Simulation summary

SrMg3Cd2 (space group P6/mmm)
functional: PBEsol
remark: without LO-TO splitting
highest zone-center phonon: 304 cm⁻¹